Q: What does PBEsol give for WFeCu2Sb2 (P4mm, tetragonal) (under uniaxial strain of +1.5% in the [110] direction)?
A: The volume is 16.0 Å³/atom.

Q: What does MACE-MPA-0 (machine-learned potential) give for cubic SrSnO3 (Pm-3m)?
A: The shear modulus (Hill average) is 85.53 GPa, the Young's modulus (Hill average) is 213.1 GPa, the elastic constant C11 is 273.8 GPa, the elastic constant C12 is 72.72 GPa, the elastic constant C44 is 76.78 GPa and the Poisson's ratio (Hill average) is 0.246.

Q: What does MACE-MPA-0 (machine-learned potential) give for half-Heusler LuAuSn (P = 2 GPa)?
A: The lowest optical phonon at the zone centre (negative if imaginary) is 119.8 cm⁻¹.

Q: What does PET-OMat-S (machine-learned potential) give for MgLiP (P-62m, hexagonal)?
A: The bulk modulus is 59 GPa.

Q: What does PBEsol give for BaAl2HfO6 (R32, rhombohedral)?
A: The hole mass (harmonic mean over directions) is 1.062 m_e.

Q: What does PBE give for YLuTa2O8 (P2, monoclinic)?
A: The formation energy is -3.25 eV/atom.

Task: estimate the RPBE result for Ta3NiSi4 (Pm, monoclinic) (under biaxial strain of -3% in the (001) plane).
Answer: energy relative to the unstrained cell 14.16 meV/atom and mean in-plane stress, positive in tension -5.779 GPa

Task: estimate the r²SCAN result for LaSiGeTaO8 (I-4m2).
Answer: density 6.164 g/cm³, mean distance to the nearest neighbour 1.788 Å, lattice constant a 6.947 Å, lattice constant c 6.125 Å and mean distance from the La site to its 4 nearest neighbours 2.316 Å

Q: What does PBE give for WRu11 (R32, rhombohedral)?
A: The density of states within about 0.4 eV of the Fermi level is 0.904 states/eV per atom.

Task: estimate the revPBE result for SnSiO4 (F-43m, cubic).
Answer: formation energy -1.62 eV/atom

Task: estimate the PBE result for ZrSiC2 (P3m1, trigonal).
Answer: calculated band gap 1.09 eV

Task: estimate the PBE+U result for Tl5CoF8 (R-3m, rhombohedral).
Answer: formation energy -2.06 eV/atom

Q: What does LAK give for Hf3GeO8 (Cmmm, orthorhombic)?
A: The calculated smallest direct gap is 2.022 eV.

Q: What does WC give for SnSi4 (R3m, rhombohedral)?
A: The formation energy is 0.12 eV/atom.

Task: estimate the PBEsol result for Ge3Si3N8 (P-6, hexagonal) (under biaxial strain of +1.5% in the (0001) plane).
Answer: lattice constant a 7.951 Å, lattice constant c 2.976 Å, density 4.221 g/cm³, mean distance to the nearest neighbour 1.778 Å, shortest distance from Si to its first shell of neighbours 1.753 Å and longest distance from Si to its first shell of neighbours 1.762 Å

Q: What does PBEsol give for TaTiRu3Co3 (P4mm, tetragonal)?
A: The formation energy is -0.21 eV/atom.

Task: estimate the PBEsol result for ZrNb2MoN4 (P-3m1) (+2% biaxial strain in the (11-20) plane).
Answer: density of states within about 0.2 eV of the Fermi level 0.361 states/eV per atom and mean in-plane stress, positive in tension 12.46 GPa

Task: estimate the SevenNet-0 (machine-learned potential) result for Ge11C (P3m1, trigonal).
Answer: formation energy 0.22 eV/atom

Task: estimate the LDA result for MnRuCo2Sn2 (P-3m1, trigonal).
Answer: magnetic moment 0.86 μB/atom

Q: What does rev-vdW-DF2 give for W3O5Se4 (Amm2)?
A: The lattice constant a is 3.767 Å, the lattice constant b is 7.576 Å, the lattice constant c is 18.82 Å, the density is 5.858 g/cm³ and the mean distance to the nearest neighbour is 2.030 Å.

Task: estimate the PBE+U result for LiMn5F12 (Cmmm).
Answer: largest spin moment on one atom 4.660 μB

Task: estimate the LDA result for PbWO5 (Amm2, orthorhombic) (lattice fixed to that of GeWO5).
Answer: calculated band gap 0.00 eV

Task: estimate the PBEsol result for NiCu3 (R-3m, rhombohedral).
Answer: magnetic moment 0.04 μB/atom

Q: What does HSE06@PBE give for Ge4SSe3 (Pm) (+3.6% uniaxial strain along [100], other dimensions held)?
A: The calculated smallest direct gap is 1.824 eV.